Computed values

* NbVC (P3m1), Ge on the C site (Ge_{C}) (next to 6 V), 1/12 substitution: r2SCAN+SOC energy of substitution 3.76 eV
* CsSnS3 (P-1), (110) facet, film thickness 7.2 Å: HSE06 conduction band minimum below the vacuum level 2.52 eV
* PdAuSn (I4mm), (110) facet, film thickness 15.0 Å: MACE-MPA-0 (machine-learned potential) γ_surf 0.46 J m⁻²
* Sn5STe4 (C2/m), neutral O at an interstitial site (O_{i}), supercell size: 30 atoms, reference: pure elements: HSE06 (remark: doubtful: it includes the strain energy of another functional's geometry) energy of formation -0.61 eV
* Ge2SSe (Cm), neutral Se vacancy (site 2 of 4), 48-atom cell, from the pure elements: PBEsol energy of formation 2.42 eV
* Ni8Al (I4/mmm), (001) facet, film thickness 7.0 Å: PBEsol net magnetic moment μ 0.41 Bohr magnetons per atom
* Hf3Zr2CN4 (I4mm): r2SCAN B0 266 GPa
* La2RhPdGe4 (Amm2): MACE-MPA-0 (machine-learned potential) (remark: without LO-TO splitting) top zone-centre optical mode 224 cm-1
* Ti8In (I4/mmm): r2SCAN+D3(BJ)-ATM density of states N(E) averaged over approximately EF ± 0.2 eV 1.062 states/eV per atom
* MgPtPdGe (F-43m): PBEsol (remark: without LO-TO splitting) top zone-centre optical mode 284 cm-1
* Pt2GeSi2 (P-1), neutral Si vacancy defect (Vac_{Si}) (4-fold site), supercell size: 30 atoms, reference: pure elements: PET-OMAD-S (machine-learned potential) energy of formation 2.11 eV
* Ni3AuBi8 (R-3), (0001) facet, film thickness 11.2 Å: WC (remark: doubtful: the cells may differ in a second way, such as a distortion that only some of them made, so their differences needn't come from the stated change) density of states N(E) averaged over approximately EF ± 0.2 eV 0.669 states/eV per atom
* Ni2Cu13 (P-1), neutral Cu antisite on the Ni site (Cu_{Ni}), 30-site supercell: LDA density of states N(E) averaged over approximately EF ± 0.4 eV 0.377 states/eV per atom
* Al6PAs4Sb (Pm), neutral Al vacancy defect (Vac_{Al}) (next to 3 As and 1 Sb), 24-site supercell: r2SCAN (remark: doubtful) total spin magnetic moment of the cell 0.185 μB, largest on-site spin moment 0.081 μB
* CsVSe2 (C2/c): HSE06 (remark: doubtful: it includes the strain energy of another functional's geometry) E_f -1.25 eV/atom
* Mg3SSe2 (Immm), (100) surface, 7.6 Å film: r2SCAN conduction band minimum below the vacuum level 3.31 eV
* Sr8Ca (I4/mmm), (001) surface, 11.8 Å film: PBEsol density of states N(E) averaged over approximately EF ± 0.2 eV 1.276 states/eV per atom
* Nb2CoIrPb2 (P-4m2): LDA isotropic shear modulus μ (Hill approximation) 61.48 GPa, VRH-averaged elastic modulus E 164.9 GPa, formation energy referenced to the F-43m phases of NbIrPb and NbCoPb 16.48 meV per atom, isotropic Poisson ratio (VRH) 0.341, polycrystalline P-wave velocity 4.525 km/s, aggregate shear-wave velocity VS 2.223 km/s
* Ta2NbN3 (P6_3/mmc), neutral Nb vacancy defect (Vac_{Nb}), supercell size: 48 atoms, reference: pure elements: TM (remark: doubtful: it includes the strain energy of another functional's geometry) energy of formation 3.23 eV
* Ca3MgF8 (Immm): HSE06 B0 73 GPa
* Mn3Co2 (C2/c): MEAM (force field) (remark: without LO-TO splitting) top zone-centre optical mode 253 cm-1
* V3WRu2, film with its surfaces parallel to the (010) planes, ≈13-Å-thick layer, film plane {110} in the underlying cubic frame, outermost Ru exchanged for Fe: PBEsol density of states N(E) averaged over approximately EF ± 0.2 eV 0.763 states/eV per atom, spin polarization near EF -3.72 %
* TiIn2 (Cmmm), (010) facet, film thickness 13.1 Å: r2SCAN+SOC density of states N(E) averaged over approximately EF ± 0.2 eV 0.461 states/eV per atom
* HfSeH2 (R3m), Sb on the Se site (Sb_{Se}), 1/16 substitution: BLYP (remark: doubtful) total spin magnetic moment of the cell 0.248 μB, largest on-site spin moment 0.043 μB
* Li2BaSiTe4 (I-42m), (100) surface, 7.5 Å film: HSE06 conduction band minimum below the vacuum level 3.65 eV
* Hf4AuGeN2 (P-6m2): r2SCAN lattice parameter a 3.240 Å, c-axis lattice parameter 13.64 Å
* scheelite-type LuVO4 (I41/a): PBEsol average electron effective mass 2.04 m_e
* Ca2TiIr3 (P6_3/mmc), Mn on the Ti site (Mn_{Ti}), 1/6 substitution: PBEsol density of states N(E) averaged over approximately EF ± 0.4 eV 0.721 states/eV per atom, spin polarization near EF -0.52 %, total spin magnetic moment of the cell 2.638 μB, largest on-site spin moment 2.848 μB
* Sc2In2GaN5 (Immm), Ti on the Sc site (Ti_{Sc}), 1/6 substitution: r2SCAN energy of substitution 1.30 eV
* IrAgCu6 (P4/mmm), neutral Cu antisite on the Ag site (Cu_{Ag}), 32-site supercell: r2SCAN+SOC density of states N(E) averaged over approximately EF ± 0.4 eV 0.566 states/eV per atom
* 1T'-TaTe2 (C2/m), Ti substituting for Ta (site 1 of 2), 1 in 9: HISS density of states N(E) averaged over approximately EF ± 0.4 eV 0.304 states/eV per atom
* NbPd12Sn3 (P4/mmm), neutral Pd vacancy defect (Vac_{Pd}) (site 4 of 5), supercell size: 32 atoms, reference: pure elements: OFR2 (remark: doubtful: it includes the strain energy of another functional's geometry) energy of formation 1.93 eV